Formula; Symmetry; Theory; Magnetic moment [μ_B/atom]
AgAl2O4; P21/m; DFT-PBEsol; 0.0
BaCu2GeS4; P3121; DFT (r2SCAN); 0.0